Simulation summary

r2SCAN+rVV10 gives CsTmCdTe3 (#63) a formation energy per atom of -1.3 eV atom⁻¹.